We ran DFT (PBE) on WTeO<sub>6</sub> [R-3, #148] (+1% equibiaxial strain in (0001)) and found that its volume is 13.0 Å³/atom.

When the tantalum niobium nitride TaNbN<sub>2</sub> [P-6m2, #187] ([1-100]–[0001] shear strain: +5.4%) is calculated with PBE+rVV10L, the calculated band gap is 0.00 eV.

When zirconium disulphide (ZrS<sub>2</sub>) [Pa-3, #205] is calculated with DFT (PBEsol), the density is 4.182 g/cm³, the mean distance to the nearest neighbour is 2.566 Å, the lattice constant a is 6.272 Å and the shortest distance from Zr to another atom is 2.566 Å. When ZrS2 (phase not stated) is measured, the density is 3.87 g/cm³ (hexagonal).

When AgInBi [Imm2] (+1% uniaxial strain along [010]) is calculated with WC, the volume is 24.4 Å³/atom.